Within GFN1-xTB (tight binding), a neutral germanium monovacancy (site 1 of 4) in Ge₇Si [P4̄m2, tetragonal] (32-atom simulation cell) is found to have a calculated gap between filled and empty levels of 0.000 eV. A neutral molybdenum monovacancy (site 2 of 3) in molybdenum(IV) telluride (MoTe₂) [P6̄m2, hexagonal] (48-atom simulation cell) was studied in LDA, where its calculated gap between filled and empty levels equals 0.000 eV. A molybdenum substitutional on tantalum in trirutile Ta₂VO₆ (on 1 of 8 sublattice sites) was studied in r²SCAN (remark: not the ground state), where its calculated gap between filled and empty levels equals 0.000 eV. Within PBEsol, a gallium substitutional on germanium (site 2 of 2) in Sn₂GeSi₅ [P3m1, trigonal] (on 1 of 6 sublattice sites) is found to have a calculated gap between filled and empty levels of 0.000 eV. Within HISS, a neutral manganese antisite on the nickel site in double perovskite Bi₂MnNiO₆ [P2₁/c, monoclinic] (40-atom simulation cell) is found to have a calculated gap between filled and empty levels of 0.855 eV, a net spin moment of the cell of 23 μB and a largest spin moment on one atom of 4.156 μB. A neutral tin monovacancy (site 7 of 7) in Sn₇Ge₉ [P3m1, trigonal] (48-atom simulation cell) was studied in HSE06, where its calculated gap between filled and empty levels equals 0.000 eV. Ta₃Nb₅P₈ [Amm2, orthorhombic] was studied in N12, where its calculated gap between filled and empty levels equals 0.000 eV. A neutral gold monovacancy (next to 3 As) in Sr₂Au₂PAs [P6̄m2, hexagonal] (24-atom simulation cell) was studied in PBEsol, where its calculated gap between filled and empty levels equals 0.000 eV. Within HSE06, a bismuth substitutional on titanium in dimagnesium titanate (Mg₂TiO₄) [Pbam, orthorhombic] (on 1 of 4 sublattice sites) is found to have a calculated gap between filled and empty levels of 0.000 eV. Within LC-ωPBE, a silicon substitutional on phosphorus in monazite-type bismuth(III) phosphate [P2₁/c, monoclinic] (x_Si = 25%) is found to have a calculated gap between filled and empty levels of 7.028 eV, a net spin moment of the cell of 1 μB and a largest spin moment on one atom of 0.742 μB. A neutral selenium monovacancy (next to 1 Hg and 3 Zn) in HgZn₄Se₂Te₃ [Cm, monoclinic] (30-atom simulation cell) was studied in HISS (remark: doubtful: the k-mesh, or the interpolation on it, may be too coarse), where its calculated gap between filled and empty levels equals 0.049 eV. Within HSE06, a hafnium substitutional on cadmium in cadmium diarsenide (CdAs₂) [I4₁22, tetragonal] (on 1 of 8 sublattice sites) (remark: doubtful: the moment doesn't fit the electron count, so bands are partly filled on this k-mesh) is found to have a calculated gap between filled and empty levels of 0.000 eV, a net spin moment of the cell of 0.750 μB and a largest spin moment on one atom of 0.306 μB. Within HSE06, SbTe [P-3m1] is found to have a calculated gap between filled and empty levels of 0.055 eV. A rhenium substitutional on gallium in hexagonal YGaO₃ [P6₃cm, hexagonal] (on 1 of 6 sublattice sites) was studied in LDA, where its calculated gap between filled and empty levels equals 0.055 eV. A tin substitutional on aluminum (site 3 of 3) in In₃Al₃P₅Sb [Pm, monoclinic] (on 1 of 6 sublattice sites) was studied in r²SCAN, where its calculated gap between filled and empty levels equals 0.000 eV. Within CAM-B3LYP, a beryllium substitutional on lithium in lithia (Li₂O) [Fm3̄m, cubic] (on 1 of 32 sublattice sites) is found to have a calculated gap between filled and empty levels of 0.000 eV. A molybdenum substitutional on niobium in Rb₂NbSeCl₅ [I4mm, tetragonal] (on 1 of 4 sublattice sites) was studied in PBEsol, where its calculated gap between filled and empty levels equals 0.631 eV. Within PBEsol0, an arsenic substitutional on sulfur (next to 2 Hg and 2 Zn) in Cd₂Hg₂ZnS₅ [I4̄m2, tetragonal] (x_As = 20%) is found to have a calculated gap between filled and empty levels of 0.000 eV. An arsenic substitutional on phosphorus (8-fold site) in K₂P₃ [Fmmm, orthorhombic] (x_As = 8.33%) was studied in OFR2, where its calculated gap between filled and empty levels equals 0.786 eV. An aluminum substitutional on tin (next to 2 Ge and 2 Si) in Sn₂GeSi₉ [P1, triclinic] (on 1 of 4 sublattice sites) was studied in vdW-DF-cx, where its calculated gap between filled and empty levels equals 0.000 eV. A rhodium substitutional on zinc in chalcopyrite ZGP [I4̄2d, tetragonal] (x_Rh = 10%) was studied in HSE06, where its calculated gap between filled and empty levels equals 0.000 eV. Within PBEsol, a neutral antimony monovacancy (site 3 of 3) in In₆P₂AsSb₃ [Pmm2, orthorhombic] (24-atom simulation cell) is found to have a calculated gap between filled and empty levels of 0.000 eV. A neutral antimony antisite on the arsenic site (site 3 of 7) in Ga₇AlAs₇Sb [R3m, rhombohedral] (48-atom simulation cell) was studied in r²SCAN, where its calculated gap between filled and empty levels equals 0.153 eV. Sb substituting for S in galena (PbS) [Fm-3m] (12.5% Sb) was studied in TPSS, where its calculated gap between filled and empty levels equals 0.000 eV.